Calculated properties

crystal  symmetry  functional  remark  energy of mixing from ScGe2InTe5 and ScGe2GaTe5 in the P3m1 structure [meV/atom]
Sc₂Ge₄InGaTe₁₀  P3m1  DFT-PBEsol  doubtful: it includes the strain energy of another functional's geometry  1.359